Within BEEF-vdW, Ba2Au4ZnGaIn2 [C222] (-1% biaxial strain in the (001) plane) is found to have a near-Fermi-level density of states (DOS, window half-width ≈ 0.2 eV) of 0.584 states/eV per atom, a strain energy Es of 0.523 meV per atom and an average in-plane stress (tensile positive) of -0.382 GPa.